Ga-Zn-O in the amorphous phase (Ga:Zn at. ratio 2:1), Ga atom (neighbours O at 1.80, 1.82, 1.86 and 1.88 Å; nearest metal Zn at 2.72 Å; 4.77 Å from the defect) at an O vacancy holding one H (charge 0; as H on metal; the missing O was bonded to 2 Ga and 2 Zn; nearest metals Ga at 1.8 Å, Ga at 2.0 Å, Zn at 2.1 Å, Zn at 2.7 Å and Zn at 2.8 Å) | DFT-r2SCAN (remark: not checked against measurements; a learned potential made the glass; this method's Ga and In couplings were 30 to 70% too small in two measured radicals; the isotropic part lacks core polarization; this form is never the stable one in HSE06) | isotropic ⁶⁹Ga hyperfine interaction A_iso 64.0 MHz | ⁶⁹Ga principal hyperfine coupling (smallest in magnitude) 62.1 MHz | ⁶⁹Ga HFC tensor principal value of intermediate magnitude 62.6 MHz | gallium-69 principal hyperfine parameter A of largest magnitude 67.3 MHz